Simulation summary

| compound | symmetry | case | functional | EPC constant λ |
|---|---|---|---|---|
| rhombohedral Ti₄SiN₃ | R3̄m | - | linear response in r2SCAN | 0.57 |
| trigonal Be₃AlTi₄N₇ | P3m1 | - | linear response in r2SCAN | 0.64 |
| monoclinic Zr₅TiN₆ | C2/m | - | linear response in r2SCAN | 0.88 |
| TbCu2Al | Fm-3m | - | linear response in r2SCAN | 0.55 |
| Ti₄SiC₃ MAX phase | - | - | linear response in r2SCAN | 0.49 |
| Mg3B5C | P-6m2 | spin-orbit: if heavy | linear response in r2SCAN | 0.50 |
| rhombohedral Mg₃B₄ | R3̄m | spin-orbit: if heavy | linear response in r2SCAN | 0.49 |
| Mo4TcSi3 | I4/mcm | spin-orbit: if heavy | linear response in r2SCAN | 0.71 |
| rhombohedral Zr₇N | R3̄ | spin-orbit: if heavy | linear response in r2SCAN | 0.83 |
| Li2PdH3 | Immm | spin-orbit: if heavy | linear response in r2SCAN | 0.80 |
| MgAl7 | Fm-3m | spin-orbit: if heavy | linear response in r2SCAN | 0.37 |
| tetragonal Ra₃ThHg₄ | P4/mmm | - | linear response in PBEsol | 0.48 |
| Ti8C4N3 | C2/m | - | linear response in r2SCAN | 0.33 |
| tetragonal Zr₆N₅ | P4/mmm | - | linear response in PBEsol | 0.86 |
| Zr2Nb3C4O | R-3m | - | linear response in r2SCAN | 0.99 |
| tetragonal Sc₅O₄N | I4/m | spin-orbit: if heavy | linear response in r2SCAN | 0.61 |